Simulation summary

Task: estimate the HSE06//r²SCAN+rVV10 result for AlN(10-10) with one fluorine (F) on each top Al and one H on each top N, in which 4.3 N per nm² are replaced by 3 F each (surface area of 0.93 nm² per cell) (remark: a rebuilt layer, which a real surface needn't reach).
Answer: highest occupied level of the slab's upper half (relative to vacuum) -8.79 eV and lowest unoccupied level of the slab's upper half (relative to vacuum) -3.53 eV

Q: What does ωB97X-D3(BJ) give for the gas-phase protolysis NiH(tmeda)Cl + H2 → NiH2(tmeda) + HCl (tmeda: tetramethylethylenediamine) (remark: a ground state's spin is unsure)?
A: The Ni-Cl distance (reacting bond in the first reactant) is 2.23 Å, the Ni-Cl Mayer bond order (reacting bond in the first reactant) is 0.76 and the Hirshfeld charge on the Ni in the first reactant is 0.18 e.

Task: estimate the r²SCAN+rVV10 on rev-vdW-DF2 geometries result for an ordered monolayer of the thiol C4H10S (R-SH → RS* + H*, R = butyl, H* on a surface anion) on bare β-Ga2O3(010) (remark: this kind of calculation missed its lab check).
Answer: packing density with the lowest energy per molecule (out of 1.46, 2.91 and 4.37) 1.46 molecules/nm²

Q: What does rev-vdW-DF2 give for an ordered monolayer of the phosphonic acid C12H24F3O3P (R-PO(OH)2 → RPO3H* + H*, R = 12,12,12-trifluorododecyl, H* on a surface anion) on clean rutile SnO2(110) (3.11 molecules per square nanometre, with 2 in the computational cell) (remark: this kind of calculation missed its lab check; sensitive to the slab's thickness; such changes were mostly too negative; a proton has passed between the heads, so the equation gives their average form)?
A: The change in work function on coating (the step in the vacuum level, with no band bending) is -0.76 eV.

Q: What does PBEsol ΔSCF on HSE06 geometries give for a Si atom (bonded to 1 O at 1.61 Å, 1 Cl at 2.06 Å and 2 Ge at 2.36 Å; bonded to the added Cl; 0.4 Å into the Si0.75Ge0.25 from the Si0.75Ge0.25/SiO2 interface at the channel's lower face) at a Si dangling bond (backed by two Ge and one O) with added Cl (charge 0; 0.5 Å into the amorphous SiO2 from the Si0.75Ge0.25/SiO2 interface at the channel's lower face) in a stack of HfO2/SiO2 on Si0.75Ge0.25(001) strained to Si (remark: atoms' shifts narrowly missed their lab check; one small model of the interface; the alloy is an ordered stand-in; the frozen core made Si's shifts 12% too large in test molecules)?
A: The core-level Si 2p binding-energy shift (relative to the same atom without the defect) is 0.62 eV, the initial-state part of the Si 2p shift (relative to the same atom without the defect) is 0.67 eV and the final-state (screening) part of the Si 2p shift (relative to the same atom without the defect) is -0.05 eV.

Q: What does G0W0@ωB97X-D3(BJ)//ωB97X-D3(BJ) give for gaseous InMe2Ph (name: dimethyl(phenyl)indium) (remark: not checked against measurements)?
A: The binding energy of occupied level 20 (counted from the highest, with levels of like energy grouped) is 26.0 eV.

Q: What does PBEsol give for the band of the bend of OH bonded to two Zn (mixed with the Mo-O stretch of O bonded to Ga and Mo; the 2nd highest in wavenumber of 3 such; one mode per cell) at the reacting site before the step O-MoO2Cl* + H2O → O-MoO2(OH)* + HCl (earlier: MoO2Cl2 binds at O-H and loses Cl as HCl) on amorphous InGaZnO4 with 6.9 OH per nm² (1.2 nm² cell) (remark: not checked against measurements; one small patch, and a learned potential made the glass; rough, from few k-points)?
A: The infrared intensity (per cell, summed over both in-plane directions) is 410 km/mol.

Q: What does r²SCAN give for an In atom (with a share of the trapped electrons; neighbours O at 2.09, 2.16, 2.27 and 2.50 Å; nearest metal In at 2.92 Å; 1.61 Å from the defect) at an O vacancy holding one H (charge -1; as H on metal; the missing O was bonded to 2 In and 2 Ga; nearest metals In at 1.6 Å, In at 2.1 Å, Ga at 2.2 Å, Ga at 2.3 Å and Zn at 3.4 Å) in a-In–Ga–Zn–O with cation ratio In:Ga:Zn = 2:3:1 (remark: not checked against measurements; a learned potential made the glass; metals trap two of the electrons, and in HSE06 such forms are almost never as stable as charge +1; without the cell's charged background, about 0.2 eV higher per unit of positive charge; with the core hole its sign may differ)?
A: The initial-state In 1s binding-energy shift (relative to its element's mean in the defect-free film) is 0.36 eV and the initial-state In 1s binding-energy shift (relative to the same atom without the defect) is 0.08 eV.

Task: estimate the PBEsol on HSE06 geometries result for an aluminum-on-zirconium substitution complexed with a lanthanum-on-hafnium substitution in ordered Hf0.5Zr0.5O2 in Pc (polar orthorhombic phase, Hf and Zr in alternate (001) planes, charge -1, spin 1/2, about C1 symmetry, nucleus: Hf with 7 O at 2.05 to 2.20 Å, 3.27 Å from the atom with the most spin) (remark: this charge is never the stable one; the isotropic part lacks core polarization).
Answer: isotropic ¹⁷⁷Hf hyperfine coupling a -8.42 MHz and axial ¹⁷⁷Hf hyperfine coupling b (A∥ = a + 2b) -0.30 MHz

Q: What does RPBE give for Au solute at the fcc Cu Σ5 (001) twist grain boundary (1 solute atom per 0.64 nm²) (remark: only its sign in r2SCAN was checked against measurements)?
A: The Rice-Wang change in the work of separation per solute atom (negative if embrittling) (solute at its most stable site on either fracture surface) is -0.10 eV.

Q: What does LAK on r²SCAN+rVV10 geometries give for Si-doped 2H-WS2 (P63/mmc) with 2.08% of S sites substituted (7.7×10²⁰ cm⁻³) (neutral dopants periodically arranged in the layered bulk, cell fixed to the undoped r2SCAN+rVV10 one, spin-orbit interaction omitted) (remark: not checked against measurements; the valence band edge is ill-defined)?
A: The computed mean energy of the impurity band in the gap (above the valence band edge) is 0.15 eV, the computed bottom of the impurity band in the gap (above the valence band edge) is 0.06 eV, the computed top of the impurity band in the gap (above the valence band edge) is 0.35 eV, the filling of the impurity band in the gap is 0.0 %, the share on Si of the impurity band in the gap is 22 % and the share on Si's neighbors of the impurity band in the gap is 22 %.

Q: What does r²SCAN give for an In atom (bonded to 5 O; 3.73 Å from the defect) at an O vacancy holding one H (charge +1; as H on metal; the missing O was bonded to 2 In and 2 Zn; nearest metals Zn at 1.7 Å, In at 2.0 Å, In at 2.6 Å, Zn at 2.8 Å and Zn at 3.0 Å) in a-In–Ga–Zn–O with cation ratio In:Ga:Zn = 5:1:6 (remark: such values missed their lab check, which had only other elements; a learned potential made the glass)?
A: The quadrupole coupling C_Q of ¹¹⁵In is 85 MHz and the field-gradient asymmetry η is 0.44.

Q: What does r²SCAN+rVV10//rev-vdW-DF2 give for the reaction Ti(CH3)2Cp2(g) + 18 SiH2Cl2(g) → TiSi2(s) + 16 SiCl2(g) + 12 CH4(g) + 4 HCl(g) (remark: this method missed its lab check, putting depositions too far uphill)?
A: The electronic reaction energy is 16.54 eV, the reaction free energy with each gas at 1 bar (200 °C) is 8.16 eV, the reaction free energy with each gas at 1 bar (300 °C) is 6.22 eV and the reaction free energy with each gas at 1 bar (400 °C) is 4.32 eV.

Task: estimate the r²SCAN+rVV10 result for a surface Mg atom (bonded to 5 O, and to Cl of the adsorbate; 0.1 Å above the adsorbate-free surface's top heavy atom) beside the adsorbed product of the step TiCl4 → TiCl3* + Cl* on bare MgO(100) (coverage 0.71 per nm²) (remark: the product may have lower forms).
Answer: shortest bond length Mg-O 2.04 Å, longest bond length Mg-O 2.23 Å and bond length Mg-Cl (to the adsorbate) 2.60 Å

Task: estimate the LAK on r²SCAN geometries result for an O atom (bonded to 3 Ga; 3.27 Å from the defect) at interstitial H (charge -1; as a hydroxyl; nearest metals Ga at 2.4 Å, Ga at 2.4 Å, Ga at 2.5 Å, In at 2.6 Å and Ga at 2.8 Å) in a-In–Ga–Zn–O with cation ratio In:Ga:Zn = 1:4:1 (remark: such values missed their lab check; a learned potential made the glass; metals trap two of the electrons, and in HSE06 such forms are almost never as stable as charge +1; includes a lasting rearrangement of the glass).
Answer: quadrupole coupling C_Q of ¹⁷O 6.09 MHz

Task: estimate the harmonic transition-state theory on RPBE//rev-vdW-DF2 result for the reaction CH2CCH* → CH2C* + CH* on Mo/Si-terminated tetragonal MoSi2(110).
Answer: log10 of the forward rate constant in s⁻¹ (200 °C) 2.0, log10 of the forward rate constant in s⁻¹ (300 °C) 4.2, log10 of the forward rate constant in s⁻¹ (400 °C) 5.8 and log10 of the backward rate constant in s⁻¹ (300 °C, per site at unit coverages) -3.6